DFT results

According to PBEsol ΔSCF on r²SCAN+rVV10 geometries, a surface Zr atom (bonded to 6 O, and to N of the adsorbate; 1.2 Å below the adsorbate-free surface's top heavy atom) beside intact adsorbed SiMe3(NHSiMe3) on hydroxylated (1̄11) face of monoclinic-phase ZrO₂ bearing 4.5 bridging OH groups per square nanometer (coverage 0.75 per nm²) (remark: its lab check passed, but had no case like this; a bond of the surface opens; less sure for a transition metal in a compound) has a core-level Zr 3d5/2 binding-energy shift (relative to the substrate's own line) of 0.21 eV.